DFT results

Q: What does r²SCAN give for monoclinic CaMo2O7 in P2_1, #4?
A: The strongest Raman line above 50 cm⁻¹ is 969 cm⁻¹, the scattering efficiency of the strongest Raman line above 50 cm⁻¹ is 88.2 10⁻⁹ per cm and steradian, the scattering efficiency of all the Raman lines above 50 cm⁻¹, longitudinal ones aside is 618.0 10⁻⁹ per cm and steradian, the share of the strongest Raman line in the spectrum's area is 14 % and the highest vibration at Γ, without the longitudinal shift is 1006 cm⁻¹.